Within DFT (r2SCAN), a neutral Ba-site vacancy in orthorhombic barium fluoride (Ba-rich conditions) is found to have a defect formation energy of 14.27 eV.
A neutral Sc-site vacancy in Ga5MgSc4 [P4/mmm] (2g site at (0, 0, 0.4), under Sc-rich conditions) was studied in DFT (r2SCAN), where its defect formation energy equals 1.02 eV.
A neutral Er-site vacancy in Sc3YEr2Tb6 [C2/m] (Er-rich conditions) was studied in DFT (r2SCAN) (remark: Another defect let the crystal relax to a form that is 16 meV per atom lower, so the crystal is unstable at 0 K, and these numbers are for the undistorted form), where its defect formation energy equals 1.66 eV.
A neutral Ti-site vacancy in tetragonal zinc orthotitanate (Ti-rich conditions) was studied in DFT (r2SCAN), where its defect formation energy equals 13.73 eV.